First-principles data

compound  symmetry  case  method  remark  result
Zr segregated to the (213̄1) twin boundary of hcp Ru  -  0.93 nm² per solute atom  GGA-PBEsol  the same calculation in r2SCAN missed its lab check  solute segregation energy to the lowest-energy site from a substitutional site in bulk Ru (negative if bound) -1.34 eV
tetragonal Ta₄N₅  #87  Mn solute, Δμi ≤ 0 and vacancy E_f ≥ 0 as the only bounds on the rich limits, no limits from other compounds  r²SCAN  not checked against measurements  equilibrium interstitial diffusion activation energy Q in the Ta-rich limit, measured from its lowest-energy site 5.38 eV; equilibrium interstitial diffusion activation energy Q in the N-rich limit, measured from its lowest-energy site 6.54 eV
OH-terminated α-cristobalite SiO₂(101) with 4.9 single Si-OH groups per nm²  -  band of the antisymmetric C-H stretch of CH3 bonded to O (4 modes per cell) at the reacting site after the step O-Hf(OMe)3* → O-HfH(OMe)2* + H2C=O (earlier: Hf(OMe)4 monomer binds at O-H and loses OMe as MeOH), 1.6 nm² supercell  rev-vdW-DF2  the product may have lower forms  mean length of the bonds involved in the stretch 1.103 Å
a-InGaZnO₄ obtained at a quenching rate of 3 K ps⁻¹  -  O atom (bonded to 2 In and 1 Ga; to 3 In and 1 Ga without the defect; 1.65 Å from the defect) at interstitial H (charge -1; as a hydroxyl; nearest metals Ga at 2.4 Å, Zn at 2.4 Å, In at 2.5 Å, In at 2.8 Å and Ga at 3.3 Å)  r²SCAN  not checked against measurements; a learned potential made the glass; it may ionize in a larger cell; metals trap two of the electrons, and in HSE06 such forms are almost never as stable as charge +1; includes a lasting rearrangement of the glass; without the cell's charged background, about 0.2 eV higher per unit of positive charge; with the core hole its sign may differ  initial-state oxygen 1s core-electron binding energy minus its mean value in the film without defects -0.19 eV; O 1s binding energy shift in the initial-state approximation, relative to the same atom without the defect -0.67 eV
cyclo-C(O)CCH₂CHCCCH₂CH₂_ads at the Ir(100) surface  -  -  RPBE//rev-vdW-DF2  the same calculation in rev-vdW-DF2 missed its lab check  formation energy relative to H₂O(g), CH₄(g) and H₂(g) 9.96 eV
a-In-Zn-O (cation ratio In:Zn = 1:2)  -  Zn atom (bonded to 4 O; 2.32 Å from the defect) at interstitial H (charge +1; as a hydroxyl; nearest metals Zn at 2.3 Å, Zn at 2.5 Å, Zn at 2.5 Å, In at 2.6 Å and Zn at 2.7 Å)  r²SCAN  such values missed their lab check; a learned potential made the glass  ⁶⁷Zn quadrupolar coupling constant C_Q -14.3 MHz; quadrupole asymmetry parameter η 0.31
orthorhombic HfSi₂  #63  cleavage along the (110) plane, C49 phase (c < a < b setting), cleaved across a 0.70 Å interplanar gap, Si-terminated on both faces  RPBE on rescaled r2SCAN geometries  not checked against measurements; may be of another magnetic state  rigid decohesion energy (sum over both surfaces, no relaxation) 3.55 J/m²; critical stress σc for rigid cleavage, estimated at the r²SCAN peak-stress opening 23.3 GPa
gaseous Sb(SH)2  -  name: bis(sulfanyl)antimony  G0W0@ωB97X-D3(BJ)//ωB97X-D3(BJ)  not checked against measurements  binding energy of occupied level 13, counted from the highest, with levels of like energy grouped 23.0 eV